When ZnSr (space group Pnma, no. 62) is calculated with vdW-DF3-opt2, the density of states within about 0.4 eV of the Fermi energy is 0.900 states/eV per atom.